Simulation summary

Formula & Functional & Result \\
\hline
substitutional chlorine on the selenium sublattice of a suspended 2H-WSe2 monolayer at 2% compressive biaxial strain & rev-vdW-DF2 & lowest-energy charge state for a mid-gap Fermi level 1 e \\
Sb-for-Se substitution in suspended single-layer penta-PdSe2 & dielectric-dependent range-separated hybrid r2SCAN & lowest-energy charge state for a mid-gap Fermi level 0.00 e; largest stable q (signed) 1 e; lower end of the range of stable charges -1 e \\
gold adatom on a single layer of WSi2N4 in vacuum, with no substrate & rev-vdW-DF2 & lowest-energy charge state for a mid-gap Fermi level -1 e \\